Computed values

Calculations on In2ScTi5Ag4 (I4/mmm) with PBEsol (remark: doubtful: the cell and its end members may not have kept one structure) yield a mixing energy relative to InSc3Ag2 and InTi3Ag2 in the P4/mmm structure of 21.33 meV per atom.
With r²SCAN, we obtain for InScTi2Ag2 intermetallic (No. 107) (remark: doubtful: the cell and its end members may not have kept one structure) a mixing energy relative to InSc3Ag2 and InTi3Ag2 in the P4/mmm structure of 35.17 meV per atom.